First-principles data

6-atom Sb nanocluster on a single-layer 1T-PtSe₂ nanosheet, unreacted with the surface by r2SCAN+rVV10 (remark: this method missed its lab check; the flat form isn't level) → ΔE(upright or heaped − flat-lying) -1.81 eV
the reaction Rh(acac)(cod)* → Rh(cyclo[CCH2CH2CHCHCH2CH2CH])(acac)* + H* on Rh(211) precovered with 5.6 CH3 per nm², 1.78 nm² cell, acac: acetylacetonate, cod: 1,5-cyclooctadiene by RPBE//rev-vdW-DF2 (remark: the clean surface was searched harder than the layer; it binds differently on the clean surface) → ΔΔE_TS (covered − clean, each vs. gas phase) 3.69 eV
ordered Mg₀.₇₅Cd₀.₂₅Te [P4̄3m, no. 215], Re_Cd center, an ordered alloy by r2SCAN+rVV10 with HSE06 band edges (remark: spin-orbit coupling matters here, and is left out; less sure for a partly filled d or f shell; the host's gap may be too narrow) → (+1/+2) level relative to the valence band maximum 0.57 eV, (+1/+2) level's depth below the conduction band minimum 2.18 eV
defective α-AlF₃(011̄2) surface with one AlF₃ added as an ad-unit, reaction Al(NH2)3* → Al(NH2)3(g) at the added Al atom (originally bonded to 5 F), 1.92 nm² cell by RPBE//r2SCAN+rVV10 (remark: not checked against measurements) → energy cost of releasing the etch product from the surface into the gas phase 3.22 eV
SiO₂ (amorphous, surface OH: 4.1 nm⁻²), band of the Si-O stretch of O bonded to Hf and Si (one mode per cell) at the reacting site before the step O-H* + (O)2Hf(NEtMe)2* → (O)3Hf(NEtMe)* + HNEtMe (earlier: Hf(NEtMe)4 binds at O-H and loses NEtMe as HNEtMe, then the grafted group loses NEtMe as HNEtMe to another O-H), 1.5 nm² cell by r2SCAN+rVV10 (remark: not checked against measurements; one small patch, and a learned potential made the glass) → IR band intensity per simulation cell (electric field along the surface normal) 1.5 km/mol
orthorhombic Hf0.5Zr0.5O2 between W(001) electrodes, O atom (bonded to 1 Hf at 2.04 Å and 2 Zr at 2.15 to 2.16 Å; 3.3 Å from the defect's centre; 3.6 Å into the orthorhombic Hf0.5Zr0.5O2 from the electrode's outer plane that the polarization points towards) at an O vacancy (2.0 Å into the orthorhombic Hf0.5Zr0.5O2 from the electrode's outer plane that the polarization points towards) in a stack by LAK ΔSCF on r2SCAN geometries (remark: atoms' shifts narrowly missed their lab check; one small model of the interface) → O 1s chemical shift relative to the same atom in the absence of the defect -0.42 eV
GeO₂ (amorphous), one triplet O2 molecule by transition-state theory on r2SCAN+rVV10 (remark: not checked against measurements; a learned potential made the glass; the search can miss sites where the gas takes an electron or reacts; uncertain by an order of magnitude or more; a real film may be far more permeable; in some cells the barrier is only a lower bound for its path) → log10 of the permeation coefficient in mol/(m·s·Pa) (low-pressure limit, 25 °C, median of 5 cells) -22.9, log10 of the permeation coefficient in mol/(m·s·Pa) (low-pressure limit, 200 °C, median of 5 cells) -20.1, log10 of the permeation coefficient in mol/(m·s·Pa) (low-pressure limit, 400 °C, median of 5 cells) -18.6
zircon (ZrSiO₄), Va_O–Va_O complex, charge +1, spin 1/2, about C2v symmetry, nucleus: Zr with 7 O at 2.05 to 2.25 Å, 3.7 Å from the atom with the most spin, mean of 2 alike by PBEsol on HSE06 geometries (remark: not checked against measurements) → ⁹¹Zr quadrupole coupling constant C_Q -48.5 MHz
AlCl₃ + Si₂Cl₆ → Al(SiCl₃)Cl₂ + SiCl₄ (silylation, gas phase) by r2SCAN-D4//ωB97X-D3(BJ) (remark: not checked against measurements) → enthalpy of reaction at 298 K 57.7 kJ mol⁻¹
Al₃Y [P6₃/mmc, no. 194], vacancies created by randomly removing Y atoms, 6.2 per 100 lattice sites, or 25% of the Y sites, atoms at rest, averaged over directions by r2SCAN + Kubo-Greenwood on PBEsol geometries (remark: a cell changed shape, which a film might not allow) → residual resistivity ρ_0 75.8 μΩ·cm, ρ_res/c (c = defect concentration) 12 μΩ cm per % of sites
the reaction H2* + F* → HF* + H* on Ru/Si-terminated CsCl-type RuSi(110) precovered with 15.4 F per nm², 0.97 nm² cell by rev-vdW-DF2 (remark: this method missed its lab check on clean surfaces' barriers; the surface itself rearranges; the layer rearranges into a lower form than its reference; an adsorbed state may be short-lived; the layer has a lower arrangement that the search missed; the search may have missed a lower arrangement of the layer; may include a further rebuilding of the surface; the layer is metastable) → activation energy E_a (reference: reactants adsorbed separately) 0.31 eV, E_a,rev (from separately adsorbed products) 1.01 eV
Si_2O≡Si dangling bond near the Si(001)/HfSiO₄ interface, 0.7 Å into the Si from interface 1, the upper (001) face of Si against HfSiO4, total charge +1, reaction: Si-H + H on an anion → bare Si + H2 by r2SCAN + harmonic transition-state theory (remark: one path at one site in one model; only H's modes are counted, with one too many at the saddle; no tunnelling; the same calculation in HSE06 missed its lab check) → reverse H/D kinetic isotope effect at 125 °C 1.0, reverse H/D kinetic isotope effect at 400 °C 1.1
bare Ge(100), with buckled dimers (p(2×2)), F atom (bonded to C; one of 3 alike) of intact adsorbed CF3COOH, coverage 0.78 per nm² by r2SCAN on r2SCAN+rVV10 geometries → F Bader charge (ground state) -0.67 e, final-state partial charge on F from Bader analysis, including the charge of the core hole 0.06 e, gain in QTAIM electron population of the adsorbate due to the core hole (exaggerates the charge transfer) 0.23, spread of the F 1s initial-state shifts across like atoms (highest minus lowest) 0.11 eV
rearranged form of bare β-Si3N4(0001), after adsorbing 9.3 Cl per nm², reaction 1/2 Cl2(g) → Cl(surface), 1.50 nm² cell by rev-vdW-DF2//r2SCAN+rVV10 (remark: not checked against measurements; a rebuilt layer, which a real surface needn't reach; its edge-sharing tetrahedra may be unusually reactive) → mean ΔE_rxn from zero up to this coverage -1.59 eV, incremental reaction energy, averaged from 5.3 per nm² up to this coverage -0.82 eV
clean Cu₂O(111), band of the Cu-O stretch of O bonded to three Cu and Hf (mixed with the symmetric Hf-O stretch of O bonded to three Cu and Hf; the higher in wavenumber of 2 such; one mode per cell) at the reacting site after the step HfCl4 → HfCl3* + Cl*, 1.2 nm² cell by GGA-PBEsol (remark: another termination may be more stable; the product may have lower forms) → average length of the bonds undergoing the stretching vibration 1.914 angstrom
ordered AlSb₀.₁₂₅As₀.₈₇₅ [F4̄3m, no. 216], Ruᵢ center, an ordered alloy by DD-RSH-CAM (remark: a lower state may be missing; this method missed its lab check on levels) → PL FWHM (300 K, electron capture, initial charge +1) 0.23 eV
adsorbed Cu monomer on a pseudomorphic Ni double layer on Ru(0001) by GGA-PBEsol (remark: the same calculation in r2SCAN+rVV10 missed its lab check on metal adatoms; the adatom is metastable, as it's lower once it enters or rearranges the surface; it's partly embedded in the top layer; the added element's arrangement is assumed) → adatom adsorption energy E_ads (gas-phase atom as zero, negative if bound) -3.757 eV
a-Ga₂O₃, Ga atom (bonded to 5 O; 2.58 Å from the defect) at interstitial H (charge -1; as H on metal; nearest metals Ga at 1.5 Å, Ga at 2.6 Å, Ga at 2.6 Å, Ga at 2.7 Å and Ga at 3.4 Å) by r²SCAN (remark: not checked against measurements; a learned potential made the glass; usually not the lowest form at this charge; without the cell's charged background, about 0.2 eV higher per unit of positive charge; with the core hole its sign may differ) → initial-state Ga 1s core-level shift (CLS) from the mean Ga binding energy in the defect-free film -0.13 eV, Ga 1s binding energy shift in the initial-state approximation, relative to the same atom without the defect 0.07 eV
Pd2Si [P-62m], W migration by the vacancy mechanism, on Pd's site, paired with a vacancy of Pd, rich limits set by the pure elements or spontaneous vacancies, ignoring other compounds by r²SCAN (remark: this method missed its lab check; diffusion in real samples may be far faster) → Pd-rich activation energy for diffusion via equilibrium vacancies 2.96 eV, Si-rich activation energy for diffusion via equilibrium vacancies 1.92 eV
bare W(110), C atom (bonded to 3 H and N; one of 8 alike) of intact adsorbed Ti(NMe2)4, coverage 0.88 per nm² by RPBE ΔSCF on r2SCAN+rVV10 geometries (remark: not checked against measurements; at best metastable, as a reacted form is lower; the hole is probably overscreened in this small cell; a charge-transfer final state, so the main line may lie higher) → core-level C 1s binding-energy shift (relative to C bonded to 3 H and N in gaseous Ti(NMe2)4, a mean over 8 such atoms, after adding the adsorbate-free surface's work function) 0.04 eV
reaction Ni(acac)2* → Ni(CH3C(O)CHC(CH2)O)(acac)* + H* on Ni/Si-terminated NiSi(111) precovered with 7.8 Ni per nm², 1.54 nm² cell, acac: acetylacetonate by r2SCAN+rVV10//rev-vdW-DF2 (remark: the same calculation in rev-vdW-DF2 missed its lab check on clean surfaces' barriers) → forward barrier E_a,fwd, referenced to the adsorbed reactant 1.03 eV, apparent activation barrier, referenced to the gas-phase reactant -2.33 eV
pristine Pd(111), C atom (bonded to 2 H, C and S) of intact adsorbed EtSH, coverage 0.95 per nm² by r2SCAN+rVV10 → shortest C–H bond length 1.09 angstrom, maximum bond distance r_max(C–H) 1.10 angstrom, interatomic distance between bonded C atoms 1.51 angstrom, interatomic distance between bonded C and S atoms 1.84 angstrom, height along the surface normal, measured from the adsorbate-free slab's topmost heavy atom 3.1 angstrom
aqueous NH₃-assisted H₂O₂ oxidation of the Si-H bond of SiH(GeH₃)₂-H, a cluster model for SiGe, 3 further explicit waters, etchant at 1 mol/L, its parts already together, multistep oxidation by LC-ωPBE-D3(BJ)/SMD//B3LYP-D4 (remark: this method missed its lab check; the change with temperature is unreliable) → log₁₀(k_TST/s⁻¹) per bond (80 °C, [preassociated etchant] = 1 M) -9.2
the first transition state in the aqueous cleavage of the Si-N bond of Si(OH)3-NH2 (a cluster model of silicon nitride) by HF2⁻, 6 further explicit waters, etchant at 1 mol/L, associative path; at this point: Si-F forms by ωB97M-V/SMD//B3LYP-D4 → Si–N(leaving group) Wiberg bond index 0.51, IAO-derived charge of the silicon center 1.90 e, charge of the departing N atom in the intrinsic atomic orbital basis -0.79 e, Wiberg bond index of the forming Si–F bond 0.15